DFT results

Compound & Symmetry & System & Method & Result \\
\hline
GaN & - & technetium substituting for gallium, charge +2, spin 1, about C3v symmetry, nucleus: Ga with 4 N at 1.92 to 2.02 Å, 3.24 Å from the atom with the most spin, mean of 6 alike & r2SCAN on HSE06 geometries & quadrupole coupling eQVzz/h of ⁶⁹Ga 27.5 MHz; net spin on the atom (in its Voronoi cell) 0.013 electrons \\
β-Ga2O3 & C2/m & Fe on Ga's site next to Mg on Ga's site, charge 0, spin 2, on the Ga site with 6 O at a mean 2.00 Å and the Ga site with 6 O at a mean 2.00 Å, about C1 symmetry, nucleus: Ga with 6 O at 1.92 to 2.11 Å, 3.06 Å from the atom with the most spin & HSE06 hybrid DFT & quadrupole coupling eQVzz/h of ⁶⁹Ga 14.2 MHz; field-gradient asymmetry η 0.39; net spin on the atom (in its Voronoi cell) 0.003 electrons; net s spin on the atom (in its PAW sphere) 0.002 electrons; net p spin on the atom (in its PAW sphere) 0.002 electrons \\